the reaction cyclo[CH(CH2CH3)CH2CH2CH2CH2CH2]* → cyclo[C(CH2CH3)CH2CH2CH2CH2CH2]* + H* on Mo(321) was studied in RPBE//rev-vdW-DF2 (remark: the reactant is unbound in this method, so this means little), where its activation energy from the adsorbed reactant equals 0.96 eV.
Within r2SCAN+rVV10//rev-vdW-DF2, the elementary step BHOC(CH$_{3}$)(CHC(CH$_{3}$)(O))(ads) → acac(ads) + BH(ads) on the Ru(0001) surface (acac: acetylacetonate) (remark: the same calculation in rev-vdW-DF2 missed its lab check) is found to have an activation energy from the adsorbed reactant of 1.23 eV.